DFT results

nickeline (NiAs), +1.5% biaxial strain in the (10-10) plane / PET-OMat-S (machine-learned potential) / strain energy 3.229 meV atom⁻¹ / mean in-plane normal stress in the tension-positive convention 2.368 GPa
NaCl3 (R-3m), +1% uniaxial strain along [1-100] / DFT-PBEsol / strain energy -0.078 meV atom⁻¹ / uniaxial normal stress (compression negative) 0.048 GPa
C4H8N2O2Se (No. 2), -1% biaxial strain in the (010) plane / HSE06+D3 (remark: doubtful: the result may have an error that comes from the set-up or the analysis) / strain energy 0.234 meV atom⁻¹
IrBaGeO6 (No. 149), +2% biaxial strain in the (0001) plane, other dimensions held / DFT-PBEsol (remark: doubtful) / strain energy 10.10 meV atom⁻¹ / mean in-plane normal stress in the tension-positive convention 5.808 GPa
Mo7Co6 (R-3m), +4.5% uniaxial strain along [1-100] / CHGNet 0.3.0 (machine-learned potential) / strain energy 11.49 meV atom⁻¹ / uniaxial normal stress (compression negative) 6.263 GPa
tetragonal RhTi, -2% biaxial strain in the (001) plane / DFT-PBEsol (remark: doubtful) / strain energy 12.07 meV atom⁻¹
CsICl6 (R-3), -1.5% biaxial strain in the (0001) plane / PET-MAD-S 1.6 (machine-learned potential) / strain energy 0.885 meV atom⁻¹ / mean in-plane normal stress in the tension-positive convention -0.316 GPa
Co6Ir3MoNb2 (No. 47), +2.4% biaxial strain in the (001) plane / DFT-r2SCAN (remark: doubtful) / strain energy 17.42 meV atom⁻¹ / mean in-plane normal stress in the tension-positive convention 8.311 GPa
Ga6P2AsSb3 (No. 156), -1% biaxial strain in the (0001) plane / MS-B86bl / strain energy 2.171 meV atom⁻¹ / mean in-plane normal stress in the tension-positive convention -1.516 GPa
CuBa2O3 (No. 71), -2.4% biaxial strain in the (001) plane, other dimensions held / PET-OMAD-S (machine-learned potential) / strain energy 12.69 meV atom⁻¹ / mean in-plane normal stress in the tension-positive convention -5.423 GPa
Au2Ag5 (No. 12), -2% biaxial strain in the (100) plane / PET-OMAD-S (machine-learned potential) / strain energy 6.872 meV atom⁻¹ / mean in-plane normal stress in the tension-positive convention -3.243 GPa
A15 SnNb3 (No. 223), -3% biaxial strain in the (110) plane, other dimensions held / DFT-r2SCAN / strain energy 39.75 meV atom⁻¹ / mean in-plane normal stress in the tension-positive convention -12.87 GPa
ordered Ba0.25Sr0.75ZrO3 (No. 111), +1% biaxial strain in the (001) plane / DFT-PBEsol / strain energy 2.378 meV atom⁻¹ / mean in-plane normal stress in the tension-positive convention 2.805 GPa
ordered Hg0.4Zn0.6Te (No. 119), +1.5% biaxial strain in the (001) plane / DFT-PBEsol / strain energy 1.990 meV atom⁻¹ / mean in-plane normal stress in the tension-positive convention 0.768 GPa
cubic PbCsCl3, +1% uniaxial strain along [110] / DFT-r2SCAN / strain energy 0.155 meV atom⁻¹ / uniaxial normal stress (compression negative) 0.185 GPa
GaTlSSe (No. 156), +2.25% uniaxial strain along [1-100], other dimensions held / PET-OMat-S+D3(BJ) (machine-learned potential) / strain energy 2.825 meV atom⁻¹ / uniaxial normal stress (compression negative) 1.554 GPa
MnFeZrGe2 (I-4m2), +3% biaxial strain in the (110) plane / CHGNet 0.3.0 (machine-learned potential) / strain energy 12.85 meV atom⁻¹ / mean in-plane normal stress in the tension-positive convention 4.320 GPa
CoIn3 (P42/mnm), -1.6% biaxial strain in the (100) plane / PET-MAD-S 1.6 (machine-learned potential) / strain energy 4.303 meV atom⁻¹ / mean in-plane normal stress in the tension-positive convention -2.176 GPa
Co2Fe3 (No. 164), -4.5% biaxial strain in the (0001) plane, other dimensions held / PET-OMat-S (machine-learned potential) / strain energy 62.61 meV atom⁻¹ / mean in-plane normal stress in the tension-positive convention -18.76 GPa
Cr2CuSe4 (No. 227), -1.5% uniaxial strain along [111] / PET-OMat-S (machine-learned potential) / strain energy 0.907 meV atom⁻¹ / uniaxial normal stress (compression negative) -1.076 GPa
Ag2GeTe3 (No. 36), -3% biaxial strain in the (100) plane / DFT-r2SCAN / strain energy 11.42 meV atom⁻¹ / mean in-plane normal stress in the tension-positive convention -1.868 GPa
moganite (SiO2) (C2/c), -1.6% biaxial strain in the (010) plane / BKS (force field) (remark: doubtful) / strain energy 3.799 meV atom⁻¹ / mean in-plane normal stress in the tension-positive convention -3.110 GPa
K2NiF4-type Ca2GeO4 (I4/mmm), +0.75% biaxial strain in the (100) plane / rigid-ion Morse (force field) / strain energy 1.185 meV atom⁻¹ / mean in-plane normal stress in the tension-positive convention 2.130 GPa
ordered Ga0.8Al0.2As0.4Sb0.6 (No. 44), -2% biaxial strain in the (100) plane / DFT-PBEsol / strain energy 8.528 meV atom⁻¹ / mean in-plane normal stress in the tension-positive convention -2.555 GPa
ordered In0.375Ga0.625Sb0.625As0.375 (No. 25), +0.5% biaxial strain in the (100) plane / DFT-r2SCAN / strain energy 0.444 meV atom⁻¹ / mean in-plane normal stress in the tension-positive convention 0.550 GPa
GaMnGe (No. 129), +2.4% biaxial strain in the (001) plane / CHGNet 0.3.0 (machine-learned potential) (remark: doubtful: it relaxed to a cell whose proportions differ from the given one's by over 8%) / strain energy 5.285 meV atom⁻¹ / mean in-plane normal stress in the tension-positive convention 2.223 GPa
ordered Ga0.25Al0.75As0.5P0.5 (No. 6), -4.5% uniaxial strain along [010] / DFT-r2SCAN / strain energy 19.17 meV atom⁻¹ / uniaxial normal stress (compression negative) -6.442 GPa
ZrTi7N4 (Amm2), +2.4% uniaxial strain along [100] / PET-OMat-S (machine-learned potential) / strain energy 7.126 meV atom⁻¹ / uniaxial normal stress (compression negative) 6.972 GPa
Bi4Pt4Ti3 (No. 121), +1% biaxial strain in the (100) plane / DFT-r2SCAN / strain energy 1.749 meV atom⁻¹ / mean in-plane normal stress in the tension-positive convention 1.279 GPa
Mo2PbSrO8 (No. 82), +0.8% uniaxial strain along [001] / OFR2 / strain energy 0.162 meV atom⁻¹ / uniaxial normal stress (compression negative) 0.576 GPa
NbP2 (No. 12), -3% biaxial strain in the (010) plane / DFT-r2SCAN / strain energy 37.70 meV atom⁻¹ / mean in-plane normal stress in the tension-positive convention -12.62 GPa
In7Te10 (No. 155), -0.75% biaxial strain in the (0001) plane / DFT-r2SCAN / strain energy 0.436 meV atom⁻¹ / mean in-plane normal stress in the tension-positive convention -0.231 GPa